| Compound | Case | Theory | Remark | Change in mean BE(O 1s) − mean BE(In 3d) vs. crystalline In2O3 [eV] | Δ[E_B(O 1s) − E_B(Ga 2p)] (mean binding energies, relative to crystalline β-Ga2O3) [eV] | Change in mean BE(O 1s) − mean BE(Zn 2p) vs. crystalline ZnO [eV] |
|---|---|---|---|---|---|---|
| amorphous mixed oxide of indium, gallium and zinc in the atomic proportions 1:4:1 | defect-free, melt-quenched sample 5 | r²SCAN ΔSCF | such values missed their lab check; a learned potential made the glass | 0.12 | -0.25 | -0.21 |